[harmonic transition-state theory on r2SCAN+rVV10//rev-vdW-DF2] H transfer to the surface, BH₂OC(CH₃)(CHC(CH₃)(O))* → BHOC(CH₃)(CHC(CH₃)(O))* + H*, on Ru(10-15) (remark: the same calculation in rev-vdW-DF2 missed its lab check on barriers): log10(k_1/s⁻¹), forward step, T = 200 °C = 12.9, log10(k_1/s⁻¹), forward step, T = 300 °C = 13.0, log10(k_1/s⁻¹), forward step, T = 400 °C = 13.1, log10 of the site-normalized backward rate constant in s⁻¹ at unit coverages, 300 °C = 8.6, log10 of the reaction probability per gas-surface collision at 300 °C = 0.0
[harmonic transition-state theory on optB88-vdW//rev-vdW-DF2] elementary step MoO(OH)Cl₂* + * → MoO₂Cl₂* + H* on Mo(110) (remark: the same calculation in rev-vdW-DF2 missed its lab check on barriers): log10(k_1/s⁻¹), forward step, T = 200 °C = 8.6, log10(k_1/s⁻¹), forward step, T = 300 °C = 9.4, log10(k_1/s⁻¹), forward step, T = 400 °C = 10.0, log10 of the site-normalized backward rate constant in s⁻¹ at unit coverages, 300 °C = -0.3